With DFT (r2SCAN), we obtain for Hf5TiC5 [No. 12] a modulus of elasticity in shear of 156 GPa and an elastic modulus (E) of 377 GPa.
With DFT (r2SCAN), we obtain for MgNb3N4 [No. 65] a modulus of elasticity in shear of 150 GPa and an elastic modulus (E) of 383 GPa.
With DFT (r2SCAN), we obtain for ScIr2Si2 [I4/mmm] a modulus of elasticity in shear of 102 GPa and an elastic modulus (E) of 261 GPa.
With DFT (r2SCAN), we obtain for AuTl3Bi [P42/mnm] a modulus of elasticity in shear of 3 GPa and an elastic modulus (E) of 10 GPa.
With DFT (r2SCAN), we obtain for Mn6Ga2C [No. 123] a modulus of elasticity in shear of 67 GPa and an elastic modulus (E) of 164 GPa.
With DFT (r2SCAN), we obtain for MoGaGe [No. 153] a modulus of elasticity in shear of 120 GPa and an elastic modulus (E) of 293 GPa.
Calculations on SrCa2Rh [No. 62] with DFT (r2SCAN) yield a modulus of elasticity in shear of 13 GPa and an elastic modulus (E) of 33 GPa.
Calculations on L21 ScCu2Al with DFT (r2SCAN) yield a modulus of elasticity in shear of 57 GPa and an elastic modulus (E) of 148 GPa.
Calculations on TiW3P4 [No. 6] with DFT (PBEsol) yield a modulus of elasticity in shear of 121 GPa and an elastic modulus (E) of 302 GPa.
Calculations on GdBiO3 [R-3] with DFT (r2SCAN) yield a modulus of elasticity in shear of 36 GPa and an elastic modulus (E) of 94 GPa.
With DFT (r2SCAN), we obtain for HfZr2Ir3 [Immm] a modulus of elasticity in shear of 79 GPa and an elastic modulus (E) of 210 GPa.
Calculations on MnNiSb2 [No. 164] with DFT (r2SCAN) yield a modulus of elasticity in shear of 41 GPa and an elastic modulus (E) of 104 GPa.
Calculations on Mg2HgZnS4 [I-42m] with DFT (r2SCAN) yield a modulus of elasticity in shear of 22 GPa and an elastic modulus (E) of 59 GPa.
With DFT (r2SCAN), we obtain for Ca3YZn4 [No. 38] a modulus of elasticity in shear of 14 GPa and an elastic modulus (E) of 37 GPa.
With DFT (r2SCAN), we obtain for WRh6Sn [No. 123] a modulus of elasticity in shear of 132 GPa and an elastic modulus (E) of 337 GPa.
Calculations on GaPSe2S2 [No. 14] with DFT (r2SCAN) yield a modulus of elasticity in shear of 7 GPa and an elastic modulus (E) of 16 GPa.